First-principles data

A (001)-oriented surface of tetragonal Mn4Al5Sn [P4/nmm, no. 129] was studied in learned potential, on a structure that it relaxed and DFT didn't, where its Cl adsorption energy from a machine-learned potential (geometry optimized with that potential, not DFT) equals -0.46 eV.